Computed values

| crystal | case | method | remark | ¹⁷O quadrupolar coupling constant C_Q [MHz] |
|---|---|---|---|---|
| low-density non-crystalline InGaZnO$_4$ (mass density 5.53 g/cm³) | O atom (bonded to 1 In, 1 Ga and 1 Zn; to 1 In, 1 Ga and 2 Zn without the defect; 2.49 Å from the defect) at an O vacancy (charge +2; the missing O was bonded to 2 In and 1 Ga; nearest metals In at 2.4 Å, In at 2.5 Å, Ga at 2.9 Å, Ga at 3.0 Å and Zn at 3.1 Å) | HSE06 on r²SCAN geometries | such values missed their lab check; a learned potential made the glass | 4.58 |